h-BN (space group P63/mmc, #194), +2% [1-100] uniaxial strain by GFN1-xTB (tight binding) -> lowest optical phonon at the zone centre (negative if imaginary) 18.25 cm⁻¹